Al(N(CH3)3) adsorbed on Rh(111) precovered with 9.9 AlCl per nm², 1.01 nm² cell by r²SCAN+rVV10//rev-vdW-DF2 (remark: the same calculation in rev-vdW-DF2 missed its lab check on clean surfaces; an adsorbed state may be short-lived; the slab's lower magnetic state isn't used; it binds differently on the clean surface) => change in adsorption energy relative to the clean surface (positive = weaker binding) 2.92 eV
Cu(acac) adsorbed on Al-terminated θ-CuAl2(001) precovered with 10.9 O per nm², 1.83 nm² cell, acac: acetylacetonate by r²SCAN+rVV10//rev-vdW-DF2 (remark: the same calculation in rev-vdW-DF2 missed its lab check on clean surfaces; the surface itself rearranges; a bond is so stretched that an adsorbate may be little more than its pieces; the layer rearranges into a higher form than its reference, and a lower one may exist; an adsorbed state may be short-lived; the layer has a lower arrangement that the search missed; the clean surface's cell may differ in width) => change in adsorption energy relative to the clean surface (positive = weaker binding) 0.03 eV
Ru(dmbd)(CO)3 adsorbed on Ru(0001) precovered with 7.5 H per nm², 1.59 nm² cell, dmbd: 2,3-dimethylbutadiene by rev-vdW-DF2 (remark: this method missed its lab check on clean surfaces; a ligand is bound by another atom than usual; an adsorbed state may be short-lived) => change in adsorption energy relative to the clean surface (positive = weaker binding) 0.27 eV
Mo(CH2CHCH2)Cp(CO)2 adsorbed on Mo(110) precovered with 2.9 CH2CHCH2 per nm², 1.75 nm² cell by rev-vdW-DF2 (remark: this method missed its lab check on clean surfaces; the layer rearranges into a higher form than its reference, and a lower one may exist; an adsorbed state may be short-lived; it may split as it lands; the search may have missed a lower arrangement of the layer) => change in adsorption energy relative to the clean surface (positive = weaker binding) 2.77 eV
SiH2I2 adsorbed on the silicon-terminated (112) face of tetragonal MoSi2 already covered with 12.1 oxygen atoms per square nanometer, 1.24 nm² cell by r²SCAN+rVV10//rev-vdW-DF2 (remark: the same calculation in rev-vdW-DF2 missed its lab check on clean surfaces; the surface itself rearranges; the layer has a lower arrangement that the search missed; may include a further rebuilding of the surface; it binds differently on the clean surface) => change in adsorption energy relative to the clean surface (positive = weaker binding) -0.10 eV
adsorbed CO2 on Ir(111) with preadsorbed F at 13.6 atoms/nm², 1.03 nm² cell by r²SCAN+rVV10//rev-vdW-DF2 (remark: the same calculation in rev-vdW-DF2 missed its lab check on clean surfaces; it binds differently on the clean surface) => change in adsorption energy relative to the clean surface (positive = weaker binding) -0.82 eV
adsorbed Al(CH3)2 on the Al/Ni-terminated (110) surface of NiAl at a cyclopentadienyl precoverage of 3.7 nm⁻², 1.64 nm² cell by RPBE//rev-vdW-DF2 (remark: the same calculation in rev-vdW-DF2 missed its lab check on clean surfaces; an adsorbed state may be short-lived; the clean surface's cell may differ in width) => change in adsorption energy relative to the clean surface (positive = weaker binding) 1.03 eV
Ni(CO)4* on Ni/Si-terminated NiSi(111) with Si* preadsorbed at 2.6 nm⁻², 1.16 nm² cell by rev-vdW-DF2 (remark: this method missed its lab check on clean surfaces; an adsorbed state may be short-lived; it binds differently on the clean surface) => change in adsorption energy relative to the clean surface (positive = weaker binding) 0.76 eV
Co(CH2CHCH2)(CO)2 adsorbed on Co/Si-terminated CoSi(100) precovered with 3.8 CO per nm², 1.56 nm² cell by RPBE//rev-vdW-DF2 (remark: the same calculation in rev-vdW-DF2 missed its lab check on clean surfaces; an adsorbed state may be short-lived; the clean surface's cell may differ in width) => change in adsorption energy relative to the clean surface (positive = weaker binding) 0.06 eV
SiH2Cl adsorbed on Si-terminated CoSi2(111) precovered with 4.0 (Cp) per nm², 1.49 nm² cell by RPBE//rev-vdW-DF2 (remark: the same calculation in rev-vdW-DF2 missed its lab check on clean surfaces; the surface itself rearranges; the clean surface's cell may differ in width) => change in adsorption energy relative to the clean surface (positive = weaker binding) 1.46 eV
Si2H6 on Si-terminated C54 TiSi2(111) with 8.8 preadsorbed Br atoms per nm², 1.36 nm² cell by rev-vdW-DF2 (remark: this method missed its lab check on clean surfaces; the surface itself rearranges; an adsorbed state may be short-lived; the layer has a lower arrangement that the search missed; may include a further rebuilding of the surface; the layer is metastable; it binds differently on the clean surface) => change in adsorption energy relative to the clean surface (positive = weaker binding) 0.26 eV